Simulation summary

With HSE06+rVV10 on r2SCAN+rVV10 geometries, we obtain for one Bi atom adsorbed on freestanding graphene with an SW defect (remark: not checked against measurements) an energy barrier for passing through the monolayer from the landing site of 8.83 eV.
Calculations on isolated Cu atom on free-standing monolayer h-BN with a four-atom hole (one N and its 3 neighbours) passivated by one H on each of its 6 rim atoms with r2SCAN+rVV10 (remark: not checked against measurements) yield an energy barrier for passing through the monolayer from the landing site of 0.66 eV.
With r2SCAN+rVV10, we obtain for one zinc atom on an unsupported 1T-phase PtSe2 monolayer with one selenium vacancy on the upper side (remark: not checked against measurements; assumes that the spin changes freely) a penetration barrier from above, relative to the landing site of 1.59 eV and an E_b(bottom→top) through the sheet, referenced to the landing site of 0.79 eV.
With RPBE on r2SCAN+rVV10 geometries, we obtain for single Na atom on Te-deficient freestanding monolayer 1H-MoTe2, one Te atom removed from the top surface (remark: not checked against measurements) a penetration barrier from above, relative to the landing site of 4.01 eV and an E_b(bottom→top) through the sheet, referenced to the landing site of 4.01 eV.